DFT results

When an O-for-N substitution (site 2 of 2) in As<sub>2</sub>Ga<sub>7</sub>N<sub>2</sub>P<sub>3</sub> (space group P1, no. 1) (1 in 4) is calculated with HSE, the ΔE<sub>sub</sub> is -1.7 eV.
When a neutral Fe vacancy (next to 4 Fe and 4 Mn) in AlFe<sub>2</sub>Mn (space group F-43m, no. 216) (32-atom cell, from the pure elements) is calculated with HSE (remark: doubtful: it includes the strain energy of another functional's geometry), the formation enthalpy is -1.6 eV.
We ran r²SCAN on the (010) face of GeRhTa (space group Pnma, no. 62) (7.7 Å film) and found that its work function φ is 4.7 eV.
We ran GGA-PBEsol on Pb<sub>7</sub>S<sub>3</sub>Se<sub>2</sub>Te<sub>2</sub> (space group P1, no. 1) and found that its a is 4.322 angstrom, its cell parameter along the b axis is 9.676 angstrom and its unit cell dimension c is 10.57 angstrom.
When the (110) face of calcium pyrotantalate (space group C2/m, no. 12) (10.9 Å film) is calculated with PET-MAD-S 1.6 (machine-learned potential), the surface energy is 0.9 J m⁻².
We ran GGA-PBEsol on a neutral Sc vacancy (site 1 of 3) in AlN<sub>6</sub>Sc<sub>5</sub> (space group Pmmm, no. 47) (48-atom cell) and found that its cell spin magnetic moment is 1.091 Bohr magnetons and its largest local magnetic moment (spin contribution) is 0.121 Bohr magnetons.
We ran HISS on the (11-20) face of zinc hexafluorotitanate (space group R-3, no. 148) (13.3 Å film) and found that its theoretical electronic band gap is 5.0 eV.
When a neutral Hf vacancy (next to 2 Hf, 5 Sc and 5 Zr) in Sc3Hf4Zr4 (space group P-1) (44-atom cell) is calculated with HSE, the DOS near E<sub>F</sub> (about ±0.4 eV) is 1.032 states/eV per atom.
We ran vdW-DF-C09 on TaMo10 (space group C2/m) and found that its DOS near E<sub>F</sub> (about ±0.4 eV) is 0.606 states/eV per atom.
We ran N12 on C<sub>3</sub>N<sub>4</sub>Ti<sub>4</sub>V<sub>3</sub> (space group R3m, no. 160) and found that its DOS near E<sub>F</sub> (about ±0.4 eV) is 0.539 states/eV per atom.
We ran r²SCAN on the (110) face of AuCa<sub>2</sub>Pd (space group Fm-3m, no. 225) (12.5 Å film) and found that its work function φ is 2.8 eV.
We ran r²SCAN on Sn substituting for Ge (site 1 of 3) in Ca2Ir3NiGe4 (space group C222) (1 in 12) and found that its a is 5.880 angstrom, its cell parameter along the b axis is 5.888 angstrom, its unit cell dimension c is 10.34 angstrom, its mean dopant-site bond length (CN = 4) is 2.605 angstrom and its relative variation of the volume per atom is 1.448 %.
We ran r2SCAN+rVV10 on the (110) face of Fe<sub>7</sub>Ga<sub>3</sub> (space group C2/m, no. 12) (10.5 Å film) (remark: doubtful) and found that its spin polarization near E<sub>F</sub> is -34.99 %.
When a (10-10) slab of CrPPd (about 11 Å thick, with W for the outermost Cr) is calculated with rev-vdW-DF2, the net magnetization is 0.6 Bohr magnetons per atom.
When a Pt-for-Au substitution in AuGa (space group Pnma, no. 62) (1 in 16) is calculated with HSE12, the DOS near E<sub>F</sub> (about ±0.4 eV) is 0.203 states/eV per atom.
We ran optB88-vdW on the (110) surface of RuIr4 (space group I4/m) (8.5 Å film) (remark: doubtful: it includes the strain energy of another functional's geometry) and found that its surface energy is 3.5 J m⁻².
We ran PET-OMat-S (machine-learned potential) on Al substituting for Ge (site 3 of 4) in SnGe4Si7 (space group Cm) (1 in 12) and found that its ΔE<sub>sub</sub> is 0.4 eV.
When the (11-20) surface of SnGe4Se4Te (space group R3m) (4.0 Å film) is calculated with r²SCAN, the VBM depth below vacuum is 5.1 eV.
When AgAlSiSe4 (space group I-4) is calculated with WC, the directionally averaged hole effective mass (harmonic mean) is 0.840 m₀.
We ran AM05 on the (100) face of GeO<sub>8</sub>Sn<sub>2</sub>Zn<sub>2</sub> (space group C2/m, no. 12) (15.6 Å film) and found that its VBM depth below vacuum is 7.1 eV.
We ran HSE on the (101) face of zinc silicate (space group I-42m, no. 121) (12.1 Å film) and found that its VBM depth below vacuum is 8.2 eV.
We ran r²SCAN on Y substituting for Mg in wolframite-type MgWO4 (space group P2/c) (1 in 4) (remark: doubtful: differences from other cells or methods may come from unequal k-meshes, smearings or other settings) and found that its largest local magnetic moment (spin contribution) is 0.291 Bohr magnetons.
When CdSiP2 (space group I-42d) is calculated with r²SCAN, the c<sub>44</sub> is 58.57 GPa, the Hill-averaged Poisson ratio is 0.280, the isotropic aggregate V<sub>P</sub> is 5.967 km s⁻¹, the v<sub>t</sub> (polycrystal) is 3.296 km s⁻¹ and the θ<sub>D</sub> from the mean sound velocity is 394.9 K. Experiment gives CdSiP2 (I-42d) a Debye temperature of 282 K (chalcopyrite).
We ran r2SCAN+rVV10 on neutral vanadium on the Pd site in PdPt<sub>2</sub>V (space group P4/mmm, no. 123) (32-atom cell) and found that its DOS near E<sub>F</sub> (about ±0.4 eV) is 0.842 states/eV per atom, its spin polarization near E<sub>F</sub> is 64.87 %, its cell spin magnetic moment is 14.38 Bohr magnetons and its largest local magnetic moment (spin contribution) is 1.792 Bohr magnetons.